Simulation summary

formula; case; theory; remark; quadrupole coupling C_Q of ¹⁷O [MHz]
non-crystalline InGaZnO4; O atom (bonded to 2 Ga and 1 Zn at 1.81 to 2.08 Å), defect-free, quenched sample 5; LAK on r2SCAN geometries; "such values missed their lab check; a learned potential made the glass"; 3.17